Computed values

Calculations on AuInS2 in P42/m with r2SCAN yield a formation energy per atom of -0.48 eV atom⁻¹.
With r²SCAN+D4, we obtain for Sb4O2S2TeSe in P-1 (P-1 order with 67% unlike pairs) (remark: doubtful: it includes the strain energy of another functional's geometry) a formation energy per atom of -0.67 eV atom⁻¹.
Calculations on CuIn2PtO6 in R3 with MACE-MPA-0 (machine-learned potential) yield a formation energy per atom of -1.15 eV atom⁻¹.
With PBEsol, we obtain for WMoRuNi in Pmm2 a formation energy per atom of 0.04 eV atom⁻¹.
Calculations on LiNbRhTl in F-43m with PBEsol yield a formation energy per atom of -0.20 eV atom⁻¹.
With RPA@PBEsol, we obtain for LiCo2Si in Fm-3m (remark: doubtful: it includes the strain energy of another functional's geometry) a formation energy per atom of -0.30 eV atom⁻¹.
Calculations on Y4LuSb5 in I4/m with HSE06 (remark: doubtful: it includes the strain energy of another functional's geometry) yield a formation energy per atom of -1.36 eV atom⁻¹.
Calculations on Mn3Fe3Co2Ni2 in P4mm with SOGGA (remark: doubtful: it includes the strain energy of another functional's geometry) yield a formation energy per atom of 0.02 eV atom⁻¹.
With r2SCAN, we obtain for KTlCl2 in R-3m a formation energy per atom of -1.69 eV atom⁻¹.
With PBEsol, we obtain for Ti2TaRh in Ama2 a formation energy per atom of -0.41 eV atom⁻¹.
Calculations on La2CoGa10 in I4/mmm with PBEsol yield a formation energy per atom of -0.50 eV atom⁻¹.
Calculations on ScTiFe2 in P4/mmm with PET-OMat-S (machine-learned potential) yield a formation energy per atom of -0.24 eV atom⁻¹.
Calculations on Co2O3 in Ia-3 with LAK (remark: doubtful: it includes the strain energy of another functional's geometry) yield a formation energy per atom of -1.35 eV atom⁻¹.
With HSE06, we obtain for GaAl4BP6 in Cm (remark: doubtful: it includes the strain energy of another functional's geometry) a formation energy per atom of -0.52 eV atom⁻¹.
With r2SCAN, we obtain for TaCu3 in Fm-3m a formation energy per atom of 0.13 eV atom⁻¹.
Calculations on RbYIn2I6 in R3 with r²SCAN+rVV10 (remark: doubtful: it includes the strain energy of another functional's geometry) yield a formation energy per atom of -1.38 eV atom⁻¹.
With r2SCAN, we obtain for MoNbCo2Si4 in P-4m2 a formation energy per atom of -0.17 eV atom⁻¹.
Calculations on MgCdRh8Zn4Sn2 in I4/mmm with HSE06 yield a formation energy per atom of -0.65 eV atom⁻¹.
Calculations on CaCu2Ga in R-3m with PET-OMAD-S (machine-learned potential) yield a formation energy per atom of -0.26 eV atom⁻¹.
Calculations on SnGeP4Te8 in C2/m with TM (remark: doubtful: it includes the strain energy of another functional's geometry) yield a formation energy per atom of 0.09 eV atom⁻¹.
With HSE06, we obtain for NiAu2 in C2/m (remark: doubtful: it includes the strain energy of another functional's geometry) a formation energy per atom of -0.02 eV atom⁻¹.
With PBEsol, we obtain for RbVBr3 in P63/mmc a formation energy per atom of -1.32 eV atom⁻¹.
Calculations on Sb4SeTe5 in Imm2 with PBEsol yield a formation energy per atom of -0.01 eV atom⁻¹.
With vdW-DF2, we obtain for Pb2Hg3SeTe4 in Immm (remark: doubtful: it includes the strain energy of another functional's geometry) a formation energy per atom of -0.02 eV atom⁻¹.